PET-OMat-S (machine-learned potential) gives CsRb3Au7Sn2 (space group R3m) a G_H of 10.17 GPa, a Hill Young's modulus E_H of 27.69 GPa, a frequency of the highest optical mode at Γ in the computed cell of 171.3 cm^-1, an excess enthalpy over a mechanical mixture of R-3m Cs4Au7Sn2 and R-3m Rb4Au7Sn2 of 1.116 meV atom⁻¹, a ν (Hill average) of 0.361 and a longitudinal sound velocity v_l (polycrystalline) of 2.425 km/s. r2SCAN+D3(BJ)-ATM gives a neutral Cl interstitial (Cl_i) in rocksalt AgCl (calculated in a cell of 32 atoms) a computed largest energy gap near the Fermi level of 1.660 eV and a computed ε(lowest unoccupied) − ε(highest occupied) of 0.000 eV. As measured, undoped AgCl (Fm-3m) has a band gap of 3.2 eV (298 K). PBEsol+D3(BJ) predicts that the (0001) facet of LuOF (space group R-3m, #166) (12.4 Å thick) has a surface energy of 1.6 J m-2. r2SCAN meta-GGA predicts that a Nb atom occupying a W lattice site (NbW) (site 1 of 2) in W3MoSi8 (space group P2/m, #10) (1-in-6 replacement) has a D(E) averaged from about 0.4 eV below to about 0.4 eV above E_F of 0.167 states/eV per atom. DFT (PBE) predicts that the (010) surface of ZrTiO4 (space group P21212) (10.3 Å film) has a VBM depth below vacuum of 6.7 eV. DFT (PBE) predicts that a neutral interstitial H atom (H_i) in TaSiAs (space group P4/nmm, #129) (relative to the pure elements, supercell of 24 atoms) has a formation energy E_f of 1.3 eV. DFT (PBE) gives the (010) surface of TiMoAl6 (space group C2/m) (3.8 Å film) a WF of 4.2 eV. DFT (PBE) predicts that the (100) facet of Cd5Se4Te (space group I-4m2, #119) (4.5 Å thick) has an avg. NN distance r_NN of 2.626 Å, a slab thickness between the outermost nuclei of 3.242 Å and a minimum interatomic distance of 2.601 Å.